formula & symmetry & method & result \\
\hline
Y$_{3}$TiBi$_{5}$ & P6$_{3}$/mcm & r2SCAN+rVV10 & resistivity times mean free path along worst axis 56.7 ×10⁻¹⁶ Ω m² \\
MnScInS$_{4}$ & Imma & HSE06 hybrid DFT & theoretical band gap 0.87 eV \\
ThFe$_{2}$C$_{2}$ & I4/mmm & r2SCAN meta-GGA & energy of formation -0.06 eV/atom \\
ScVMn$_{4}$ & R3m & r2SCAN meta-GGA & plasma frequency 3.02 eV; rms Fermi velocity 2.77 ×10⁵ m/s; resistivity times mean free path 16.9 ×10⁻¹⁶ Ω m²; lowest plasma frequency 2.99 eV; highest plasma frequency 3.08 eV; resistivity times mean free path along best axis 15.7 ×10⁻¹⁶ Ω m² \\